At the MACE-MPA-0 (machine-learned potential) level, Ba2ZrSi2O8 (space group P4bm) (remark: without LO-TO splitting) shows a top optical phonon of 1016 cm⁻¹.

At the mBJ level, Pb2O3 (space group P21/c) (+3.6% uniaxial strain along [100]) shows a calculated smallest direct gap of 1.725 eV.